Simulation summary

Compound	Symmetry	System	Functional	Density of states within about 0.2 eV of the Fermi energy [states/eV per atom]
(100)-oriented B19 MoIr surface	-	d_slab = 11.1 Å	DFT-PBE	0.865
Ti₂SiGe	#31	-	DFT-PBEsol	0.297
TiSnSe4	P2/m	sheet, 2 layers	LDA (VWN)	0.232
W	-	(110) surface slab, ≈11 Å thick, W → Ta substitution at the outermost W sites	WC	0.591